Within LDA on r2SCAN+rVV10 geometries, a shorted metal-ferroelectric-metal structure of Pca2_1 Hf0.5Zr0.5O2(001) with N-terminated TiN(111) as top and bottom electrodes (thickness 8 cation planes, ordered alloy, rock-salt TiN strained to the film's in-plane lattice, abrupt single-domain, P relative to the cubic fluorite reference, top interface reduced by 1/2 O per outermost cation, P oriented away from the top interface) (remark: the same calculation in HSE06 missed its lab check) is found to have an electron barrier (interface that the polarization points away from) of 2.14 eV, an electron barrier (interface that the polarization points toward) of 3.87 eV, a hole barrier (interface that the polarization points away from) of 1.92 eV and a hole barrier (interface that the polarization points toward) of 0.19 eV.